Calculated properties

When Cl interstitial in an amorphous In-Ga mixed oxide (In:Ga = 1:2 by moles of metal) (charge -1, as a chloride ion, with Cl bonded to Ga at 2.18 Å) is calculated with r²SCAN (remark: a learned potential made the glass), the highest harmonic wavenumber of the defect's atoms, with the host held is 348 cm-1 and the Bader charge of that Cl is -0.64 e.
When Cl interstitial in an amorphous In-Zn mixed oxide (In:Zn = 1:2 by moles of metal) (charge -1, as a chloride ion, with Cl bonded to Zn at 2.33 Å, Zn at 2.51 Å, Zn at 2.66 Å) is calculated with r²SCAN (remark: a learned potential made the glass), the highest harmonic wavenumber of the defect's atoms, with the host held is 265 cm-1 and the Bader charge of that Cl is -0.69 e.
We ran r²SCAN on chlorine substituting for oxygen in amorphous indium zinc oxide with In:Zn = 5:1 (charge +1, as a chloride ion, with Cl bonded to In at 2.65 Å, In at 2.77 Å, In at 2.81 Å, In at 2.88 Å) (remark: a learned potential made the glass) and found that its highest harmonic wavenumber of the defect's atoms, with the host held is 249 cm-1 and its Bader charge of that Cl is -0.69 e.
When fluorine substituting for oxygen in amorphous gallium zinc oxide with Ga:Zn = 1:1 (charge -1, as a fluoride ion, with two electrons trapped near it, with F bonded to Ga at 1.95 Å, Zn at 2.09 Å, Zn at 2.11 Å) is calculated with r²SCAN (remark: a learned potential made the glass), the highest harmonic wavenumber of the defect's atoms, with the host held is 392 cm-1 and the Bader charge of that F is -0.81 e.
When chlorine substituting for oxygen in amorphous gallium zinc oxide with Ga:Zn = 2:1 (charge +1, as a chloride ion, with Cl bonded to Ga at 2.22 Å, Zn at 2.54 Å) is calculated with r²SCAN (remark: a learned potential made the glass), the highest harmonic wavenumber of the defect's atoms, with the host held is 319 cm-1 and the Bader charge of that Cl is -0.64 e.